First-principles data

Compound, Case, Theory, Remark, Bader charge of Co (ground state) [e], "Bader charge of Co (with the core hole, counting its charge) [e]", Local spin moment of Co (ground state) [μB], Local spin moment of Co (with the core hole) [μB]
bare Co(0001) slab, "surface Co atom (bonded to H and 9 Co; level with the adsorbate-free surface's top heavy atom; one of 4 alike) beside reacted SiH3(NiPr2) (split into C6H15NSi (on Co) and 2 × H (on Co)), coverage = 1.19/nm2", r2SCAN on r2SCAN+rVV10 geometries, other products may be lower, 0.06, -0.06, 1.82, 0.49